First-principles data

We ran GGA-PBEsol on As$_2$Bi$_2$Hf$_3$Ta (P3m1, #156) and found that its lowest ω$_{opt}$(Γ) (< 0 if imaginary) is 67.71 cm-1.
When Hf$_2$O$_8$SiSn (P2/m, #10) is calculated with MACE-MPA-0 (machine-learned potential), the lowest ω$_{opt}$(Γ) (< 0 if imaginary) is -216.2 cm-1.
We ran MACE-MPA-0 (machine-learned potential) on B$_2$BiCaO$_7$Sb (R3, #146) and found that its lowest ω$_{opt}$(Γ) (< 0 if imaginary) is 55.42 cm-1.
When Al$_4$GeNi$_5$ (P4/mmm, #123) is calculated with GGA-PBEsol, the lowest ω$_{opt}$(Γ) (< 0 if imaginary) is 70.48 cm-1.